Q: What does a mean-field microkinetic model on optB88-vdW//rev-vdW-DF2 (worse than guessing on published processes) give for thermal ALD of Mo on Mo(110) from MoOF4, then CH3OH (doses: 10 Pa for 2 s then 100 Pa for 10 s, with 5 s purges) (remark: this model missed its lab check; saturation is unsure, as dense layers rebuild the surface; no growth of Mo, with solid C favoured; that may be false, as this functional puts deposition too far uphill)?
A: The net Mo growth per cycle (300 °C) is 0.00 atoms/nm² and the net Mo growth per cycle (400 °C) is 0.050 atoms/nm².

Q: What does a mean-field microkinetic model on r2SCAN+rVV10//rev-vdW-DF2 (worse than guessing on published processes) give for thermal ALD of Mo3Si on Si-terminated Mo3Si(110) from MoF5, then Si3H8 (doses: 10 Pa for 2 s then 100 Pa for 10 s, with 5 s purges) (remark: this model missed its lab check; growth from the precursor alone may be false; some by-products' volatility is assumed; saturation is unsure, as dense layers rebuild the surface; no growth of Mo3Si; that may be false, as this functional puts deposition too far uphill)?
A: The net Mo growth per cycle (100 °C) is 0.083 atoms/nm² and the net Si growth per cycle (100 °C) is 0.17 atoms/nm².

Q: What does a mean-field microkinetic model on RPBE//rev-vdW-DF2 (worse than guessing on published processes) give for thermal ABC-type ALD of MoSi2 (A = MoO2Br2, B = Si2Cl6, C = H2) on Si-terminated tetragonal MoSi2(112) (doses: 10 Pa for 2 s then 100 Pa for 10 s then 100 Pa for 10 s, with 5 s purges) (remark: this model missed its lab check; some by-products' volatility is assumed; saturation is unsure, as dense layers rebuild the surface; no growth of MoSi2, with solid SiO2 favoured; that may be false, as this functional puts deposition too far uphill; not yet steady)?
A: The net Mo growth per cycle (100 °C) is 0.010 atoms/nm², the net Si growth per cycle (100 °C) is -0.0067 atoms/nm², the net Mo growth per cycle (400 °C) is -0.0064 atoms/nm² and the net Si growth per cycle (400 °C) is -0.014 atoms/nm².